TiTaRu2 (space group P4/mmm), -0.5% biaxial strain in the (001) plane by PET-MAD-S 1.6 (machine-learned potential) => energy difference ΔE with respect to the unstrained lattice 0.566 meV/atom, mean in-plane stress σ∥ (positive = tensile) -1.160 GPa
Cd₄Zn₂S₃Se₃ (space group P3m1), ε_biax = +0.75% in the (0001) plane by DFT-PBE => energy difference ΔE with respect to the unstrained lattice 0.591 meV/atom, mean in-plane stress σ∥ (positive = tensile) 0.657 GPa
ZrPtS₄ (space group P2/m), ε_biax = -0.8% in the (100) plane by PBE+D3(BJ) => energy difference ΔE with respect to the unstrained lattice 1.207 meV/atom, mean in-plane stress σ∥ (positive = tensile) -1.170 GPa
Sn₄As₃ (space group R3̄m), +3.6% uniaxial strain parallel to [11̄00] by DFT-PBEsol => energy difference ΔE with respect to the unstrained lattice 6.799 meV/atom, axial stress under uniaxial loading (tensile positive) 2.414 GPa
SnO (space group Pmn2₁), applied [001]–[100] shear of +0.75% by PET-MAD-S 1.6+D3(BJ) (machine-learned potential) => energy difference ΔE with respect to the unstrained lattice 0.068 meV/atom, shearing stress (τ) 0.169 GPa
Cs₄GaNbBr₁₂ (space group R3̄m), +1% uniaxial strain parallel to [11̄00] by DFT-PBE => energy difference ΔE with respect to the unstrained lattice 0.078 meV/atom, axial stress under uniaxial loading (tensile positive) 0.086 GPa
BN (space group P-6m2), -0.5% uniaxial strain along [11-20] by DFT (LDA) => energy difference ΔE with respect to the unstrained lattice 0.593 meV/atom, axial stress under uniaxial loading (tensile positive) -4.538 GPa
Fe₉PtPdNi (space group Amm2), -4.5% biaxial (100) strain at constant perpendicular cell length by DFT-PBEsol (remark: doubtful) => energy difference ΔE with respect to the unstrained lattice 52.11 meV/atom